First-principles data

Formula  Space group  System  Functional  Remark  Result
Co3PtPd2  P3m1, No. 156  -  r²SCAN  -  unit-cell parameter a 2.673 Å; c 12.79 Å
Y2ZnIn  Fm-3m  -  r2SCAN+SOC  -  V/N 25 Å³/atom
P2S3 (diphosphorus trisulfide)  Pmn2_1, No. 31  2D sheet, 2-layer-thick film  OFR2  -  conduction band minimum below the vacuum level 3.5 eV
BaPdS2(110) slab  Cmcm, No. 63  t_film = 17.0 Å  r2SCAN+rVV10  -  calculated lowest direct bandgap 0.644 eV
Cd3HgSeTe3(010) slab  Cm, No. 8  t_film = 6.8 Å  r²SCAN  -  specific surface energy 0.3 J/m2
Ca9In4N  P-1, No. 2  neutral interstitial Ca, 28-site supercell, all Δμ = 0 relative to the elemental phases  PET-OMAD-S (machine-learned potential)  -  defect formation energy 1.2 eV
Nb2VO6  C2/m, No. 12  -  r²SCAN  -  net magnetic moment μ 0.3 μ_B/atom
Cs2Rb2Na4SeS3  I4mm, No. 107  -  GGA-PBEsol  -  V/N 29 Å³/atom
Ba5Sb3  P63/mcm  -  GGA-PBEsol  -  electronic density of states near the Fermi level (within about 0.4 eV) 0.548 states/eV per atom
FeCo2PtN  P4/mmm, No. 123  -  HSE  -  largest local magnetic moment (spin contribution) 3.289 μ_B
IrPdSi2  P2_1/m, No. 11  -  GGA-PBEsol  -  electronic density of states near the Fermi level (within about 0.2 eV) 0.230 states/eV per atom
SrTe (strontium telluride)  P6_3/mmc, No. 194  -  LDA  doubtful: it includes the strain energy of another functional's geometry  E_form -1.7 eV atom⁻¹
Fe2Pd3Pt3  Fmmm, No. 69  -  HSE  not the ground state  electronic density of states near the Fermi level (within about 0.4 eV) 0.388 states/eV per atom; degree of spin polarisation around E_F -31.96 %; largest local magnetic moment (spin contribution) 3.806 μ_B
RbZnInAs2  C2/m  Ga substituting for Zn, 1 in 6  r²SCAN  -  unit-cell parameter a 13.78 Å; lattice parameter b 4.380 Å; c 9.937 Å; average of the 4 shortest interatomic distances from the doping site 2.533 Å; relative change in volume per atom 1.361 %
Ba5Bi3  P63/mcm  -  HSE  -  electronic density of states near the Fermi level (within about 0.4 eV) 0.314 states/eV per atom
Ti2PtNiAl2  P-6m2  -  GGA-PBEsol  -  calculated E_gap 0.0 eV